Simulation summary

Crystal	Space group	System	experimental value	Functional	Remark	Result
KLaCu2Sb2S6	Pmn21	-	-	DFT-r2SCAN	-	G 16 GPa; modulus of elasticity in tension 42 GPa
LuAlO3 perovskite	-	-	density = 8.3 g/cm³ (perovskite, single crystal, Ce-activated)	SCAN	-	D_calc 8.42 g/cm3
Zr21S8	I4/m	(001) surface	-	DFT-r2SCAN	-	electron work function 3.13 eV
Ra2Ga2Se5	Pbca	-	-	r2SCAN+rVV10	-	formation energy per atom -1.48 eV/atom
MgBe3Te4	P-4m2	-	-	r2SCAN+rVV10	-	mean atomic volume 24.9 Å3/atom
ScB3C3	R-3c	-	-	DFT-r2SCAN	-	bulk modulus B 173 GPa
Rb2MgIn7	P-4m2	-	-	r2SCAN+rVV10	-	mean atomic volume 30.1 Å3/atom
Sc4Zr9S24	C2/m	(111) surface	-	r2SCAN+rVV10	may be polar	surface energy γ 0.59 J m⁻²
RbHf4N5	R-3m	-	-	r2SCAN+rVV10	-	bulk modulus B 183 GPa
FeWN2	P63mc	-	-	DFT-r2SCAN	-	maximum local magnetic moment 3.14 μB; μ0M 0.00 T; unsigned degree of spin polarisation at EF 0.00 %; E(lowest non-FM order) − E(FM) -15.8 meV per magnetic atom
Os5Pd2	R-3m	-	-	DFT-r2SCAN	-	bulk modulus B 326 GPa
MgAl2Te2S2	P-3m1	-	-	r2SCAN+rVV10	-	mean atomic volume 26.1 Å3/atom
α-Al2O3	R-3c	-	shear modulus = 163 GPa (corundum, polycrystal, 298 K), Young's modulus = 386 GPa (sapphire)	r2SCAN+U	-	G 165 GPa; modulus of elasticity in tension 407 GPa
In2IrO6	P42/mnm	-	-	r2SCAN+rVV10	-	bulk modulus B 189 GPa
CaEu2Zn	P4/mmm	(110) surface	-	DFT-r2SCAN	-	electron work function 2.83 eV
Cd2TeSe	R3m	(01-18) surface	-	DFT-r2SCAN	-	surface energy γ 0.29 J m⁻²
Ba4NiO5	Immm	(001) surface	-	DFT-r2SCAN	-	r2SCAN molecular adsorption energy of H2 -0.09 eV
InSiAsO6	P312	-	-	r2SCAN+rVV10	-	mean atomic volume 9.9 Å3/atom
Pb5HfSi4O15(001)	P1	-	-	DFT-r2SCAN	may be polar	surface energy γ 0.48 J m⁻²
Ga2Si2O7	P21/c	-	-	DFT-r2SCAN	-	formation energy per atom -2.56 eV/atom
Li2ZnSe2	Pmn21	-	-	r2SCAN+rVV10	-	net spin moment 0.00 μ_B/atom
ordered CdSn0.5Ge0.5N2(120)	Pmn21	-	-	r2SCAN+rVV10	-	surface energy γ 1.55 J m⁻²
Y5SnTe4	I4/m	-	-	r2SCAN+rVV10	-	net spin moment 0.00 μ_B/atom
RbBaPtAu2	Cmcm	-	-	DFT-r2SCAN	-	formation energy per atom -0.58 eV/atom
Zr6Pd16Zn7(311)	Fm-3m	-	-	DFT-r2SCAN	-	surface energy γ 1.62 J m⁻²
Li3InTe3	Cmc21	-	-	DFT-HSE06	-	calculated Eg 2.32 eV
K3Fe2Co10As36	P1	-	-	DFT-r2SCAN	the magnetic order is undecided	maximum local magnetic moment 0.12 μB; μ0M 0.01 T; unsigned degree of spin polarisation at EF 52 %; E(lowest non-FM order) − E(FM) 1 meV per magnetic atom
NaAg3Th2O6	C2/m	neutral O vacancy defect (VO), O-rich limit	-	DFT-r2SCAN	-	defect formation energy 4.35 eV
Tl2YSb4O12Cl	R-3	-	-	DFT-HSE06	-	calculated minimum direct band gap 2.70 eV
CsHf2N3	P63/mmc	-	-	DFT-r2SCAN	-	average surface energy γ_avg of the Wulff particle 0.40 J m⁻²; largest {hkl} Wulff area fraction 76 %; elongation of the equilibrium crystal shape 1
ScO(NO3)	I4	-	-	r2SCAN+rVV10	-	mean atomic volume 12.0 Å3/atom
NaBiSe2	Fd-3m	-	-	DFT-r2SCAN	-	ion-clamped dielectric constant (r²SCAN) 9.27